Calculated properties

Crystal	Symmetry	Functional	net magnetization [μB/atom]
AcNbO₄	P2₁/c	r2SCAN+rVV10	0.00